At the PBEsol level, orthorhombic SnWTa₂ (space group Ama2) shows a density of states N(E) averaged over approximately E_F ± 0.4 eV of 0.526 states/eV per atom and an energy relative to the composition-weighted average of W₃Sn and Ta₃Sn in their Pm-3n forms of -76.93 meV atom⁻¹.

According to HSE06, a neutral S-on-Se antisite in SrCaSSe (space group R3m) (28-atom cell) has a calculated widest band gap in the vicinity of the Fermi level of 3.191 eV and a calculated E_LUMO − E_HOMO of 3.191 eV.